DFT results

AlB2-type TiB$_2$, vanadium substitutional on titanium, 1/8 substitution
functional: optB86b-vdW
density of electronic states g(E) within roughly 0.4 eV on either side of the Fermi level: 0.191 states/eV per atom

Mn-Cu-In-Al compound MnCuInAl (space group P4mm, no. 99), (110)-oriented surface, 8.4 Å thick film
functional: SevenNet-0 (machine-learned potential)
surface formation energy: 0.91 J/m²

lithium bismuth iodide (LiBiI$_4$) (space group Imma, no. 74)
functional: HSE06@PBE
computed band gap E$_g$: 2.35 eV

tetragonal LaC2 (space group I4/mmm), (110) surface, 5.5 Å film
functional: DFT (PBEsol)
work function: 2.31 eV

tin silicide (Sn$_3$Si$_7$) (space group Cm, no. 8), point defect V$_{Sn}^{0}$ (site 1 of 3), 30-atom host supercell
functional: HSE06 hybrid DFT
remark: doubtful: the moment doesn't fit the electron count, so bands are partly filled on this k-mesh
computed energy separation between the highest filled and lowest empty states: 0.000 eV
total spin magnetic moment of the cell: 1 μB
largest on-site spin moment: 0.159 μB

zircon-type CaCrO$_4$ (110) surface, 10.4 Å thick film
functional: B3LYP
remark: doubtful
ionization energy: 8.72 eV

Mo-Ru-Al compound MoRuAl$_4$ (space group Cmmm, no. 65), (100)-oriented surface, 9.1 Å thick film
functional: r²SCAN+rVV10
density of electronic states g(E) within roughly 0.2 eV on either side of the Fermi level: 0.816 states/eV per atom

Y2BiO2 (space group I4/mmm)
functional: DFT (PBEsol)
density of electronic states g(E) within roughly 0.4 eV on either side of the Fermi level: 0.123 states/eV per atom

Ge$_2$Sb$_2$Te$_5$ (010) surface (space group Cm, no. 8), 6.0 Å thick film
functional: r2SCAN meta-GGA
CBM depth below vacuum: 3.72 eV

TiVGe4 (space group F222)
functional: SevenNet-0 (machine-learned potential)
G$_H$: 47.89 GPa
Young's modulus (Voigt–Reuss–Hill average): 127.7 GPa
ν$_{VRH}$: 0.333
polycrystalline longitudinal sound velocity: 5.240 km/s
shear sound speed (polycrystalline): 2.622 km/s
θ$_D$ from the mean sound velocity: 351.4 K

Nb$_4$VC$_2$N$_3$ (space group P$\bar{6}$m2, no. 187), point defect Ti$_{V}$, 1/4 substitution
functional: DFT (PBE)
density of electronic states g(E) within roughly 0.4 eV on either side of the Fermi level: 0.489 states/eV per atom
spin polarization near the Fermi level: -0.03 %
total spin magnetic moment of the cell: 0.630 μB
largest on-site spin moment: 0.094 μB

half-Heusler MgPtSb (110) surface, 4.5 Å thick film
functional: DFT (PBE)
work function: 4.19 eV

Sn2Ge5Si (space group P3m1), P substituting for Sn (next to 1 Ge and 3 Si), 1 in 8
functional: DFT (PBE)
remark: doubtful
energy of substitution: 0.26 eV

A15 Zr3Sn (space group Pm-3n)
functional: DFT (PBE)
density of electronic states g(E) within roughly 0.4 eV on either side of the Fermi level: 1.260 states/eV per atom

BaSrSi4 (space group I-4m2), (100) surface, 6.7 Å film
functional: DFT (PBEsol)
work function: 3.28 eV

HfPtSi (space group F-43m), (110) surface, 8.6 Å film
functional: PET-OMAD-S (machine-learned potential)
surface formation energy: 2.15 J/m²

AuAgIn (space group F-43m)
functional: DFT (PBEsol)
a-axis lattice constant: 6.374 Å
D$_{calc}$: 10.76 g/cc
mean NN distance: 2.760 Å
smallest interatomic separation: 2.760 Å

tungsten aluminum nitride (WAlN$_2$) (space group P3m1, no. 156), (11$\bar{2}$0)-oriented surface, 7.4 Å thick film
functional: DFT (PBEsol)
density of electronic states g(E) within roughly 0.2 eV on either side of the Fermi level: 0.179 states/eV per atom

Ga$_2$NAs (11$\bar{2}$0) surface (space group R3m, no. 160), 3.6 Å thick film
functional: PET-OMAD-S (machine-learned potential)
surface formation energy: 0.27 J/m²

Be$_4$Se$_3$S (space group P$\bar{4}$3m, no. 215), point defect V$_{Be}^{0}$, 64-atom host supercell
functional: DFT (PBE)
remark: doubtful: the moment doesn't fit the electron count, so bands are partly filled on this k-mesh
computed largest energy gap near the Fermi level: 2.344 eV
computed energy separation between the highest filled and lowest empty states: 0.000 eV

CoCu (space group P-6m2), (11-20) surface, 5.0 Å film
functional: optB86b-vdW
total magnetic moment per atom: 0.87 Bohr magnetons per atom

calcium palladium germanide (Ca$_2$Pd$_2$Ge) (space group Fdd2, no. 43), (100)-oriented surface, 7.4 Å thick film
functional: DFT (PBEsol)
mean NN distance: 2.642 Å
film thickness (nucleus to nucleus): 6.519 Å
smallest interatomic separation: 2.428 Å

SnSi$_4$C$_5$ (space group Cm, no. 8)
functional: HSEsol
computed largest energy gap near the Fermi level: 1.766 eV
computed energy separation between the highest filled and lowest empty states: 1.766 eV

HfSn$_4$S$_7$Se$_3$ (space group P1, no. 1), point defect P$_{Se}$ (site 1 of 3), 1/6 substitution
functional: DFT (PBE)
remark: doubtful: it includes the strain energy of another functional's geometry
energy of substitution: 1.85 eV

FeI2 (space group P-3m1), sheet, 3 layers
functional: rVV10
work function: 5.22 eV

NbMoS$_2$Se$_2$ (space group P3m1, no. 156), point defect V$_{S}^{0}$ (next to 3 Mo), vs. pure elements, 24 atoms/cell
functional: optB88-vdW
remark: doubtful: it includes the strain energy of another functional's geometry
E$_f$: 3.53 eV

lithium bismuth titanium oxide (LiBiTi$_2$O$_6$) (space group Pm, no. 6), point defect V$_{O}^{0}$ (next to 2 Ti), 30-atom host supercell
functional: DFT (PBE)
computed largest energy gap near the Fermi level: 1.387 eV
computed energy separation between the highest filled and lowest empty states: 1.190 eV

BiSc$_3$Se$_2$Te$_4$ (space group Pm, no. 6)
functional: DFT (PBEsol)
remark: doubtful: it includes the strain energy of another functional's geometry
formation enthalpy: -1.03 eV atom⁻¹

YScSi$_2$O$_7$ (space group C2, no. 5), point defect Sb$_{Si}$, 1/6 substitution
functional: r2SCAN meta-GGA
computed largest energy gap near the Fermi level: 2.025 eV
computed energy separation between the highest filled and lowest empty states: 1.179 eV

Sc$_2$Ge$_2$S$_5$ (space group P$\bar{3}$m1, no. 164), atomically thin sheet, 1L
functional: DFT-LDA
CBM depth below vacuum: 5.20 eV

LiO4I (space group I41/a), sheet, 5 layers
functional: MACE-MPA-0+D3(BJ) (machine-learned potential)
energy of cleavage: 0.21 J/m²

Ir-Cu-Al compound IrCu$_3$Al$_5$ (space group Imm2, no. 44)
functional: DFT (PBEsol)
remark: doubtful: the k-mesh, or the interpolation on it, may be too coarse
density of electronic states g(E) within roughly 0.2 eV on either side of the Fermi level: 0.347 states/eV per atom